Computed values

formula, system, theory, remark, barrier height from the separately adsorbed reactants [eV]
elementary step HCOOH* + F* → HCOO* + HF* on Ru(0001), -, rev-vdW-DF2, this method missed its lab check; a lower minimum lies just before the saddle; the top lies below the separated reactants or products, -0.11
the reaction Rh(acac)(CO)2* + O* → Rh(CH3C(O)CHC(CH2)O)(CO)2* + OH* on Rh(111) precovered with 7.6 O per nm², "1.57 nm² cell, acac: acetylacetonate", optB88-vdW//rev-vdW-DF2, "the same calculation in rev-vdW-DF2 missed its lab check on clean surfaces' barriers; the layer rearranges into a higher form than its reference, and a lower one may exist; the search may have missed a lower arrangement of the layer", 1.00
TaI5* + AlCl3* → AlCl3I* + TaI4* on Al3Ta(110) (Al termination), -, rev-vdW-DF2, "this method missed its lab check; close to its periodic image, so may depend on the cell's size; further bonds break past the saddle", 0.54
HF(a) + O(a) → OH(a) + F(a) on W(110), -, RPBE//rev-vdW-DF2, -, 0.12
reaction Cu(Me-amd)* + H* → Cu* + HMe-amd* on Al-terminated θ-CuAl2(001), "HMe-amd: N,N'-dimethylacetamidine, Me-amd: N,N'-dimethylacetamidinate", RPBE//rev-vdW-DF2, "the surface itself rearranges; only an estimate, as no saddle converged", 1.34
the reaction CH2CHCHCH2* + O* → CH2CHCCH2* + OH* on Ir(111), -, rev-vdW-DF2, "this method missed its lab check; a lower path, on which other bonds change too, may exist", 1.58
elementary step CH2CH* + O* → CH2C* + OH* on Cu(111), -, RPBE//rev-vdW-DF2, -, 0.92
elementary step CH3CH* + O* → CH2CH* + OH* on Co(0001), -, rev-vdW-DF2, this method missed its lab check, 1.19
reaction 2 NH* → NH2* + N* on N-terminated ε-TaN(10-11), -, rev-vdW-DF2, this method missed its lab check; a much lower path may exist, 2.03
elementary step MoCl4* + Al* → MoCl3* + AlCl* on Mo(110), -, optB88-vdW//rev-vdW-DF2, "the same calculation in rev-vdW-DF2 missed its lab check; the saddle is only one stage's, and another may be higher; DFT didn't follow the whole path", 0.55
H2(ads) + F(ads) → HF(ads) + H(ads) on Al/Ir-terminated IrAl(110), -, rev-vdW-DF2, "this method missed its lab check; only an estimate, as no saddle converged; the top lies below the separated reactants or products", -0.03
reaction between adsorbed PtCl and adsorbed H giving adsorbed Pt and adsorbed HCl on Si-terminated PtSi(011) (indexed with b < a < c), -, RPBE//rev-vdW-DF2, "only an estimate, as no saddle converged; the top lies below the separated reactants or products", 1.68
elementary step Al(C2H5)3Cl* + Rh(PF3)2* → Al(C2H5)2Cl* + Rh(C2H5)(PF3)2* on Al/Rh-terminated RhAl(110), -, RPBE//rev-vdW-DF2, "only an estimate, as no saddle converged; further bonds break past the saddle", 1.20
the reaction Ni(dmap)* + H* → Ni* + Hdmap* on Al/Ni-terminated NiAl(110), "Hdmap: 1-dimethylamino-2-propanol, dmap: 1-dimethylamino-2-propoxide", r²SCAN+rVV10//rev-vdW-DF2, the same calculation in rev-vdW-DF2 missed its lab check, 1.94